DFT results

Compound	Case	Theory	Remark	Result
CH2CH(CH2)O(ads) → CH2CHCH2(ads) + O(ads) on the Mo(110) surface	-	rev-vdW-DF2	this method missed its lab check	forward activation barrier from the adsorbed reactant 0.08 eV
elementary step SiCl2* → SiCl* + Cl* at the Ni/Si-terminated (111) surface of NiSi	-	r²SCAN+rVV10//rev-vdW-DF2	the same calculation in rev-vdW-DF2 missed its lab check	forward activation barrier from the adsorbed reactant 0.34 eV; apparent activation energy relative to the gas-phase reactant -2.46 eV
reaction cyclo[CH2CH2CH2CH2CH]* → cyclo[CH2CH2CH2CHCH]* + H* on Si-terminated TiSi(210) (axes b < c < a)	-	r²SCAN+rVV10//rev-vdW-DF2	the same calculation in rev-vdW-DF2 missed its lab check	forward activation barrier from the adsorbed reactant 0.59 eV
OCHNCHO(ads) → OCHNCO(ads) + H(ads) on the Cu(111) surface	-	r²SCAN+rVV10//rev-vdW-DF2	the same calculation in rev-vdW-DF2 missed its lab check	forward activation barrier from the adsorbed reactant 1.44 eV
the reaction Ir(cyclo[C(CHCH3)CHCHCHCH])(cod)* → Ir(cod)* + cyclo[C(CHCH3)CHCHCHCH]* on Ir(211)	cod: 1,5-cyclooctadiene	rev-vdW-DF2	this method missed its lab check; the barrier may be far too high, as the path may not begin at the reactant's lowest pose	forward activation barrier from the adsorbed reactant 0.65 eV
reaction TiCpN* → Ti(Cp)* + N* on N/Ti-terminated TiN(100)	-	r²SCAN+rVV10//rev-vdW-DF2	the same calculation in rev-vdW-DF2 missed its lab check	forward activation barrier from the adsorbed reactant 3.07 eV
decomposition of adsorbed SiI3N(C(CH3)(NCH3))(CH3) to adsorbed SiI2N(C(CH3)(NCH3))(CH3) and adsorbed I over Ni-terminated δ-Ni2Si(100) (indexed with b < a < c)	-	RPBE//rev-vdW-DF2	a lower, chelated state may have been missed	forward activation barrier from the adsorbed reactant 0.24 eV
reaction CH4* → CH3* + H* on Al/Ni-terminated NiAl(110) precovered with 8.5 CH3 per nm²	lateral cell area: 0.94 nm²	rev-vdW-DF2	this method missed its lab check on clean surfaces' barriers; the barrier may be too high, as the path starts above the reactants' lowest state	forward activation barrier from the adsorbed reactant 2.31 eV; transition-state energy relative to the separately adsorbed products 0.79 eV; apparent activation energy relative to the gas-phase reactant 2.17 eV; TS energy shift, covered minus clean surface, gas-referenced 0.93 eV
elementary step *SiH2Cl → *SiH2 + *Cl on tetragonal-phase MoSi2(110) with mixed Mo/Si termination	-	RPBE//rev-vdW-DF2	-	forward activation barrier from the adsorbed reactant 0.18 eV
CH3OH(ads) → CH2OH(ads) + H(ads) on the Ru(10-11) surface	-	optB88-vdW//rev-vdW-DF2	the same calculation in rev-vdW-DF2 missed its lab check	forward activation barrier from the adsorbed reactant 0.62 eV; apparent activation energy relative to the gas-phase reactant -0.23 eV
reaction Al(N(CH3)2)2(MeCp)* → Al(N(CH3)2)(MeCp)* + N(CH3)2* on Al/Sc-terminated Al3Sc(111)	-	rev-vdW-DF2	this method missed its lab check	forward activation barrier from the adsorbed reactant 0.58 eV; apparent activation energy relative to the gas-phase reactant -1.61 eV
C6H6* → cyclo[CCHCHCHCHCH]* + H* on the Rh(211) surface	-	optB88-vdW//rev-vdW-DF2	the same calculation in rev-vdW-DF2 missed its lab check	forward activation barrier from the adsorbed reactant 1.05 eV; apparent activation energy relative to the gas-phase reactant -1.36 eV
reaction CH3O* → HCHO* + H* on Si-terminated ZrSi2(021) (axes c < a < b)	-	RPBE//rev-vdW-DF2	-	forward activation barrier from the adsorbed reactant 1.81 eV
COH(ads) → CO(ads) + H(ads) on the W(110) surface	-	optB88-vdW//rev-vdW-DF2	the same calculation in rev-vdW-DF2 missed its lab check	forward activation barrier from the adsorbed reactant 1.03 eV
the reaction AlCl2I* → AlClI* + Cl* on Al-terminated θ-CuAl2(001)	-	r²SCAN+rVV10//rev-vdW-DF2	the same calculation in rev-vdW-DF2 missed its lab check	forward activation barrier from the adsorbed reactant 0.40 eV; apparent activation energy relative to the gas-phase reactant -1.57 eV
the reaction CCCC* → CCC* + C* on Al/Ir-terminated IrAl(110)	-	optB88-vdW//rev-vdW-DF2	the same calculation in rev-vdW-DF2 missed its lab check	forward activation barrier from the adsorbed reactant 2.35 eV
SiH3I* → SiH3* + I* on C49 TiSi2(021) (Si-terminated, a < c < b setting)	-	optB88-vdW//rev-vdW-DF2	the same calculation in rev-vdW-DF2 missed its lab check; it probably has a faster way to split; the saddle is mainly another motion than the bond's breaking; further bonds break past the saddle	forward activation barrier from the adsorbed reactant 0.03 eV; apparent activation energy relative to the gas-phase reactant -0.35 eV
the reaction (Cp)* → cyclo[CCHCHCHCH]* + H* on Al-terminated Al3Ta(110)	-	r²SCAN+rVV10//rev-vdW-DF2	the same calculation in rev-vdW-DF2 missed its lab check	forward activation barrier from the adsorbed reactant 1.54 eV
BN* → B* + N* on Co/Si-terminated CoSi(100)	-	optB88-vdW//rev-vdW-DF2	the same calculation in rev-vdW-DF2 missed its lab check; the saddle has no imaginary mode on a rigid slab	forward activation barrier from the adsorbed reactant 1.79 eV
the reaction Mo(HCl)N* → MoN* + HCl* on Mo/N-terminated β-Mo2N(001)	-	RPBE//rev-vdW-DF2	-	forward activation barrier from the adsorbed reactant 0.41 eV
reaction Co(Me-amd)2* → Co(CH3NC(CH3)NCH2)(Me-amd)* + H* on Co(0001)	Me-amd: N,N'-dimethylacetamidinate	rev-vdW-DF2	this method missed its lab check	forward activation barrier from the adsorbed reactant 0.66 eV; apparent activation energy relative to the gas-phase reactant -2.80 eV
CCCC_ad → CCC_ad + Cad step on the Al-terminated γ-TiAl(110) slab	-	r²SCAN+rVV10//rev-vdW-DF2	the same calculation in rev-vdW-DF2 missed its lab check; the surface itself rearranges; the slab's lower magnetic state isn't used	forward activation barrier from the adsorbed reactant 1.04 eV
fragmentation of adsorbed CH2NH2 into CH2 and NH2 adspecies on Si-terminated t-WSi2(112)	-	r²SCAN+rVV10//rev-vdW-DF2	the same calculation in rev-vdW-DF2 missed its lab check	forward activation barrier from the adsorbed reactant 1.01 eV
the reaction SiCl2F* → SiCl2* + F* on Si-terminated Mo3Si(110)	-	rev-vdW-DF2	this method missed its lab check	forward activation barrier from the adsorbed reactant 0.67 eV
reaction Ta(CH3NCH2)(N(CH3)2)* → Ta(N(CH3)2)* + CH3NCH2* on N-terminated ε-TaN(10-11)	-	r²SCAN+rVV10//rev-vdW-DF2	the same calculation in rev-vdW-DF2 missed its lab check	forward activation barrier from the adsorbed reactant 0.92 eV
elementary step SiCl2F* + * → SiCl2* + F* on CoSi2(111) with Si termination	-	rev-vdW-DF2	this method missed its lab check	forward activation barrier from the adsorbed reactant 0.59 eV
surface reaction RhI* → Rh* + I* on the Si-terminated MnP-type RhSi(011) surface (axes b < a < c)	-	RPBE//rev-vdW-DF2	the top lies below the separated reactants or products	forward activation barrier from the adsorbed reactant 0.36 eV
surface reaction C2H4* → CH2CH* + H* on the Si-terminated IrSi(011) surface (axes b < a < c)	-	r²SCAN+rVV10//rev-vdW-DF2	the same calculation in rev-vdW-DF2 missed its lab check	forward activation barrier from the adsorbed reactant 0.79 eV; apparent activation energy relative to the gas-phase reactant -0.65 eV
surface reaction Pt(CH2CHCH2)2* → Pt(CH2CHCH2)(CH2CHCH)* + H* on the Si-terminated PtSi(011) surface (axes b < a < c)	-	r²SCAN+rVV10//rev-vdW-DF2	the same calculation in rev-vdW-DF2 missed its lab check; the barrier may be too low, as DFT didn't follow the whole path	forward activation barrier from the adsorbed reactant 1.00 eV; apparent activation energy relative to the gas-phase reactant -3.45 eV
NH(ads) → H(ads) + N(ads) on HfN(100) (Hf/N termination)	-	rev-vdW-DF2	this method missed its lab check; the program warned about an electronic state	forward activation barrier from the adsorbed reactant 2.07 eV
SiCl2SiCl3* → SiCl3* + SiCl2* on Si-terminated NbSi2(10-12)	-	rev-vdW-DF2	this method missed its lab check; the saddle has no imaginary mode on a rigid slab	forward activation barrier from the adsorbed reactant 0.43 eV
the reaction AlHCl* → AlH* + Cl* on Al/Rh-terminated RhAl(110)	-	rev-vdW-DF2	this method missed its lab check; a bond is so stretched that an adsorbate may be little more than its pieces	forward activation barrier from the adsorbed reactant 0.81 eV